Calculated properties

β-Si3N4(0001) with 6.0 OH/nm² and 6.0 NH/nm², inhibitor layer of (dimethylamino)trimethylsilane (bound by SiMe3(NMe2) + H* → SiC3H9* + C2H7N), 1.50 nm² cell
functional: r2SCAN+rVV10
remark: this method missed its lab check on layers' densities and losses; the slab has a lower form
stepwise reaction energy per added molecule for a coverage increase from 0 to 0.7 molecules/nm²: -1.01 eV
stepwise reaction energy per added molecule for a coverage increase from 0.7 to 1.3 molecules/nm²: -1.05 eV
stepwise reaction energy per added molecule for a coverage increase from 1.3 to 2 molecules/nm²: -1.04 eV
stepwise reaction energy per added molecule for a coverage increase from 2 to 2.7 molecules/nm²: -0.11 eV

bare Mo(110) surface, ordered monolayer of the phosphonic acid C18H39O3P (R-PO(OH)2 → RPO3H* + ½ H2, R = octadecyl)
functional: optB88-vdW on rev-vdW-DF2 geometries
remark: not checked against measurements; a small difference, which magnifies errors
differential reaction energy per molecule from 3.58 to 4.09 molecules/nm² (negative = favorable): -5.6 eV
differential reaction energy per molecule from 4.09 to 4.77 molecules/nm² (negative = favorable): -5.9 eV

clean Ru(0001) surface, inhibitor layer of butanoic acid (bound by nPrCOOH → C4H7O2* + ½ H2), 1.57 nm² cell
functional: r2SCAN+rVV10
remark: this method missed its lab check on layers' densities and losses
stepwise reaction energy per added molecule for a coverage increase from 4.4 to 5.1 molecules/nm²: -1.81 eV
stepwise reaction energy per added molecule for a coverage increase from 5.1 to 5.7 molecules/nm²: -1.54 eV
stepwise reaction energy per added molecule for a coverage increase from 5.7 to 6.3 molecules/nm²: -1.64 eV
stepwise reaction energy per added molecule for a coverage increase from 6.3 to 7 molecules/nm²: 0.73 eV

amorphous HfO2 surface with an OH density of 6.7 nm⁻², inhibitor layer of pyridine (bound by pyridine → pyridine*), 1.19 nm² cell
functional: optB88-vdW//r2SCAN+rVV10
remark: r2SCAN+rVV10 missed its lab check on layers' densities and losses; one patch of a glass that a learned potential made; this layer may not form
stepwise reaction energy per added molecule for a coverage increase from 0 to 0.8 molecules/nm²: -1.40 eV

α-quartz SiO2(0001) surface with a geminal silanol density of 9.7 nm⁻², ordered monolayer of the silanetriol C12H28O3Si (O-H* + R-Si(OH)3 → O-Si(OH)2R* + H2O, R = dodecyl)
functional: BEEF-vdW on rev-vdW-DF2 geometries
remark: not checked against measurements; the silanes aren't cross-linked; a small difference, which magnifies errors; at one density or more, includes a rearrangement of the surface
differential reaction energy per molecule from 3.25 to 4.87 molecules/nm² (negative = favorable): -0.5 eV

bare TiN(100), ordered monolayer of the thiol C10H5F17S (R-SH → RS* + ½ H2, R = 1H,1H,2H,2H-perfluorodecyl)
functional: r2SCAN+rVV10 on rev-vdW-DF2 geometries
remark: not checked against measurements; a small difference, which magnifies errors
differential reaction energy per molecule from 2.80 to 3.20 molecules/nm² (negative = favorable): -2.6 eV
differential reaction energy per molecule from 3.20 to 3.74 molecules/nm² (negative = favorable): -1.4 eV

bare Au(111) surface, ordered monolayer of the alkyne C10H18 (R-C≡CH → RCC* + ½ H2, R = octyl)
functional: optB88-vdW on rev-vdW-DF2 geometries
remark: not checked against measurements; without the herringbone reconstruction; a small difference, which magnifies errors
differential reaction energy per molecule from 3.92 to 4.58 molecules/nm² (negative = favorable): -0.8 eV
differential reaction energy per molecule from 4.58 to 5.49 molecules/nm² (negative = favorable): -0.5 eV

bare W(110) surface, ordered monolayer of the thiol C4H10S (R-SH → RS* + ½ H2, R = butyl)
functional: rev-vdW-DF2
remark: not checked against measurements; a small difference, which magnifies errors
differential reaction energy per molecule from 3.54 to 4.04 molecules/nm² (negative = favorable): -2.5 eV
differential reaction energy per molecule from 4.04 to 4.72 molecules/nm² (negative = favorable): -2.5 eV